Simulation summary

GeBiSbTe₄ (R3m) by rVV10 => formation energy -0.15 eV atom⁻¹
ZrTiSe₄, freestanding sheet, both in-plane lattice constants changed by +0.5% by LDA (remark: doubtful) => average DOS within approximately ±0.2 eV of the Fermi level 0.175 states/eV per atom
Cs₄LiAgV₂O₈ (Cm), uniaxial strain ε = -3% along [100] by PBEsol => calculated lowest direct bandgap 3.143 eV
Ba3SnTi2O9 (P4/mmm) by PBE+U => direction-averaged hole mass m_h (harmonic mean) 1.174 m_0
Ta₂Co (I4/mcm), biaxially strained by +1% in the (001) plane by PBE => calculated band gap 0.00 eV; vs experiment: unstrained Ta2Co (C16, I4/mcm): band gap = 0 eV (a metal, no gap)
RbLiNb₂O₆ (R32) by SevenNet-0 (machine-learned potential) (remark: without LO-TO splitting) => highest-frequency Γ mode without LO–TO splitting 844 1/cm
SnSbBr (P3m1) by optB88-vdW => Fermi velocity averaged over the Fermi surface 3.744 10⁵ m/s
ZrHfO4 (P2/c) by HSE06 => calculated band gap 5.76 eV
Al₃As₂Sb (P2/m) by r2SCAN => average of the 6 shortest interatomic distances from the Al site 2.718 Å
Sc₂InGaO₆ (R3) by PBE (remark: doubtful) => direction-averaged hole mass m_h (harmonic mean) 1.536 m_0
Sn₃Ge₃N₈ (R3) by PBE => calculated band gap 0.46 eV
TaSF₂ (P4/mmm), biaxially strained by +2% in the (001) plane by LDA (remark: doubtful) => ΔE vs. the undeformed cell 14.35 meV per atom
ScBN₂ (Cm), biaxially strained by +2% in the (001) plane by PBE (remark: doubtful) => direction-averaged hole mass m_h (harmonic mean) 0.936 m_0
Os₃Si (Fm3̄m), keeping the Mo₃Si lattice by PBEsol => average DOS within approximately ±0.2 eV of the Fermi level 1.460 states/eV per atom, Fermi velocity averaged over the Fermi surface 2.677 10⁵ m/s
Cd2Sn2SSe3 (R3m) by mBJ => electron effective mass m* 0.22 m_0
Sn₃GeS₈ (P2/m) by rev-vdW-DF2 => formation energy -0.45 eV atom⁻¹
W₃MoO₁₂ (Amm2) by PBE => mean atomic volume 14.4 Å³/atom
CsCl-type ZrCu by EAM (force field) => polycrystalline longitudinal elastic wave velocity v_l 4.547 km s⁻¹, speed of sound (shear waves, polycrystal) 2.263 km s⁻¹, Debye temperature Θ_D from the average sound velocity 298.5 K; vs experiment: ZrCu (amorphous): transverse speed of sound = 1.98 km/s (ultrasonic velocity), Debye temperature = 231 K
PbSrTi₂O₆ (Amm2), keeping the BaSrTi₂O₆ lattice by PBEsol => average distance from each atom to its closest neighbor 2.019 Å, average of the 12 shortest interatomic distances from the Pb site 2.828 Å
SnMgSiGeN₄ (Cm), biaxially strained by +2% in the (001) plane by LDA => electron effective mass m* 0.57 m_0
PtPdSi₂ (Pmn2₁), uniaxial strain ε = -1.5% along [100] by SCAN => average DOS within approximately ±0.2 eV of the Fermi level 0.264 states/eV per atom
defect chalcopyrite zinc aluminum selenide, uniaxial strain ε = -3% along [001] by PET-OMat-S (machine-learned potential) => lowest optical phonon frequency at Γ (imaginary shown as negative) 79.39 1/cm
CrFeO3 (R-3), +1.2% uniaxial strain along [0001] by MACE-MPA-0 (machine-learned potential) => mean atomic volume 10.6 Å³/atom
B6N5As (R32) by GFN1-xTB (tight binding) => calculated band gap 1.90 eV